Calculated properties

Mg2LuWO6 (C2/m) by PET-OMAD-S (machine-learned potential) (remark: without LO-TO splitting) => highest-frequency Γ mode without LO–TO splitting 755 1/cm
Au2Cu (Cmcm) by optB88-vdW (remark: doubtful: it includes the strain energy of another functional's geometry) => heat of formation -0.01 eV atom⁻¹
TaNbRu$_2$Cu$_4$ (Pmm2, orthorhombic), -2% uniaxial deformation along [001] by r2SCAN meta-GGA => volume 13.6 Å^3/atom
TiNb$_2$NiCu$_6$ (P4mm, tetragonal) by AM05 => theoretical band gap 0.00 eV
Ba$_4$AsO$_6$ (R-3c, rhombohedral) by HSE06 hybrid DFT => theoretical band gap 0.00 eV
N (Immm, orthorhombic) by DFT-LDA (remark: doubtful: it relaxed to a cell whose proportions differ from the given one's by over 8%) => volume 16.2 Å^3/atom
Sc2FeC2 (C2/m) by AM05 => magnetic moment 0.12 μB/atom
CuP2CrSe6 (C2) by r²SCAN+rVV10 => volume 22.2 Å^3/atom